First-principles data

Within rSCAN, Pb2Sn2AsSb3 [C2/m] (remark: doubtful: it includes the strain energy of another functional's geometry) is found to have a formation enthalpy of 0.03 eV/atom.